| Compound | Space group | Case | Method | Remark | Result | observed |
|---|---|---|---|---|---|---|
| WSi₂O₆ | C2/c | - | Boltzmann equation in r2SCAN+U | without scattering by spins | ratio of κph along the most conductive direction to that along the least conductive (300 K, Boltzmann equation, r²SCAN+U) 1.93; r2SCAN+U BTE phonon thermal conductivity κph in the direction of poorest heat conduction at 300 K 4.04 W/mK; average lattice thermal conductivity at 300 K from the Boltzmann transport equation with r2SCAN+U 5.66 W/mK; r2SCAN+U direction-averaged lattice thermal conductivity κL for 50 nm grains at 300 K 3.8 W/mK | - |
| Si₅C₄ | I4₁/amd | nonmagnetic calculation | DFT-r2SCAN | - | mass density 3.13 g cm⁻³; cohesion energy 6.09 eV per atom; total DOS at the Fermi energy 0.101 per eV per atom | - |
| CoBeP | Pnma | - | DFT-r2SCAN | - | enthalpy of formation -0.2 eV per atom | - |
| NaPrSnS3 | P3m1 | - | r2SCAN+rVV10 | 4f moments left out | net magnetic moment μ 0.0 μB/atom | - |
| La₂SnO₅ | Pnma | - | DFT-r2SCAN | - | B0 124 GPa | - |
| lutetium monotelluride (LuTe) | P-6m2 | - | r2SCAN+rVV10 | - | modulus of elasticity in shear 45 GPa; modulus of elasticity in tension 112 GPa | - |
| chalcopyrite CuBSe₂ | - | temperature: 300 | Boltzmann equation in r2SCAN+rVV10 | - | r²SCAN+rVV10 κl,avg at T = 300 K 8 W/mK; lattice contribution to the thermal conductivity along the least conducting axis at 300 K, calculated by solving the BTE with the r²SCAN functional 7.72 W/mK; anisotropy factor κ_lat(max)/κ_lat(min) at T = 300 K from the BTE with the r2SCAN meta-GGA 1.10; r2SCAN BTE mode-averaged phonon linewidth normalized by frequency at 300 K 1.21 %; off-diagonal fraction κOD/κL at 300 K (BTE, r2SCAN) 2.41 % | - |
| cadmium thioaluminate (CdAl₂S₄) | Imma | - | r2SCAN, quasi-harmonic to first order | - | r2SCAN-calculated mean Grüneisen constant at 300 K 0.38; constant-volume thermal pressure coefficient at 300 K from the r2SCAN functional 0.56 MPa/K | - |
| Na₄Li₈Sn₃P | Pm-3m | - | DFT-r2SCAN | - | enthalpy of formation -0.4 eV per atom | - |
| MoSi2 | P6222 | - | DFT-r2SCAN | - | enthalpy of formation -0.4 eV per atom | MoSi2 (tetragonal, I4/mmm): formation enthalpy = -131.5 kJ/mol |
| CsCuAl2Te4 | Ama2 | - | r2SCAN+rVV10 | - | enthalpy of formation -0.7 eV per atom | - |
| SmHgW₂O₈ | P-1 | - | r2SCAN+rVV10 | - | mass density 7.58 g cm⁻³ | - |